At the r2SCAN+SOC level, a neutral Y vacancy (V<sub>Y</sub>) (next to 2 Se and 4 Si) in Y<sub>2</sub>SiSe in P4/mmm (32-atom cell) shows an electronic density of states near the Fermi level (within about 0.4 eV) of 0.322 states/eV per atom. According to DFT (PBEsol), the ScNiAl<sub>2</sub> (001) surface in Cmcm (16.6 Å film) has a γ<sub>surf</sub> of 2.12 J/m2. At the hybrid DFT (HSE06) level, BaCaZnSe3 in Cmcm shows a calculated maximum gap around the Fermi energy of 2.770 eV and a calculated energy of the lowest unoccupied state relative to the highest occupied state of 2.770 eV. According to PET-OMat-S (machine-learned potential), a neutral Al vacancy (V<sub>Al</sub>) (site 1 of 3) in Sr<sub>2</sub>Zn<sub>3</sub>Al<sub>4</sub>Si in P-4m2 (30-atom cell, from the pure elements) has a defect formation energy of 1.30 eV. According to DFT (PBEsol), a Zn substitutional on Ni (Zn<sub>Ni</sub>) in Pt<sub>5</sub>NiP in P4/mmm (1 in 4) (remark: doubtful: the cells may be in different spin or electronic states, so their differences needn't come from the stated change) has a total spin moment per cell of 1.396 μ_B. According to r2SCAN+rVV10, the NiCu<sub>2</sub> (10-11) surface in P-3m1 (10.2 Å film) has a γ<sub>surf</sub> of 2.14 J/m2. At the DFT (r2SCAN) level, Sr<sub>2</sub>Bi<sub>2</sub>O<sub>2</sub>S<sub>3</sub> in C2/m shows an enthalpy of formation of -1.73 eV atom⁻¹. According to hybrid DFT (HSE06), a neutral S vacancy (site 7 of 7) in Mg4Zn4S7Se in Pm (32-atom cell) has an average outward displacement of the defect's nearest neighbors of -0.192 angstrom and a largest host-atom relaxation distance of 0.513 angstrom. At the GAM level, the Ca<sub>2</sub>CdAs<sub>2</sub> (010) surface in Cmc2<sub>1</sub> (16.2 Å film) shows an electron affinity (EA) of 2.70 eV. At the MACE-MPA-0 (machine-learned potential) level, BaPb<sub>2</sub>SrO<sub>4</sub> in Cmmm shows a volume of 19.0 A^3/atom. According to rVV10, a nanosheet of Mn<sub>2</sub>GeBr<sub>6</sub> in C2/m (1 layer) has a net magnetic moment μ of 1.11 μB/atom. At the SevenNet-l3i5 (machine-learned potential) level, Te substituting for S in K2Na2SSe in P4mm (1 in 4) shows a substitutional energy of 0.35 eV. At the hybrid DFT (HSE06) level, the FeB-type ZrGe (001) surface (13.4 Å film) shows an electronic density of states near the Fermi level (within about 0.2 eV) of 0.400 states/eV per atom. At the DFT (PBEsol) level, the CaSnS<sub>2</sub> (100) surface in P4/nmm (8.1 Å film) shows an electron affinity (EA) of 3.29 eV. At the DFT (r2SCAN) level, Fe<sub>4</sub>Co<sub>3</sub>NiB<sub>4</sub> in Amm2 shows an electronic density of states near the Fermi level (within about 0.4 eV) of 0.541 states/eV per atom, a spin polarization around the Fermi energy of -52.62 % and a largest local magnetic moment (spin contribution) of 2.574 μ_B. At the DFT (PBEsol) level, a neutral Sb vacancy (V<sub>Sb</sub>) (site 1 of 3) in InGa<sub>4</sub>P<sub>2</sub>Sb<sub>3</sub> in R3m (30-atom cell) shows an electronic density of states near the Fermi level (within about 0.4 eV) of 0.214 states/eV per atom. At the PET-MAD-S 1.6 (machine-learned potential) level, a Se substitutional on Te (Se<sub>Te</sub>) in Ca<sub>3</sub>NTe in R-3m (1 in 7) shows a substitutional energy of -0.11 eV. According to PET-OMat-S+D3(BJ) (machine-learned potential), BiSbS<sub>2</sub>I<sub>2</sub> in Pmn2<sub>1</sub> has an incompressibility of 22 GPa. According to HSEsol, a (110) film of Cs2TlMnCl6 (about 8 Å thick (on the ordered crystal's own axes), with F for the outermost Cl) has a calculated E<sub>gap</sub> of 2.30 eV. At the hybrid DFT (HSE06) level, Pb6S5Te in P2/m shows a calculated E<sub>g</sub>^dir of 0.711 eV. According to HISS, the MnFe<sub>3</sub>Co (100) surface in Imm2 (4.8 Å film) has a calculated E<sub>gap</sub> of 0.00 eV. According to r2SCAN+D3(BJ), the ordered Hg<sub>0.6</sub>Zn<sub>0.4</sub>Te (100) surface in Imm2 (8.9 Å film) has an ionization energy of 5.21 eV. According to hybrid DFT (HSE06), a Si substitutional on As (Si<sub>As</sub>) (site 1 of 3) in Y<sub>2</sub>IrNi<sub>3</sub>As<sub>4</sub> in P-4m2 (1 in 16) has a substitutional energy of -0.14 eV. According to r2SCAN+rVV10, the FePdP (100) surface in P4/nmm (10.8 Å film) has a calculated E<sub>gap</sub> of 0.00 eV.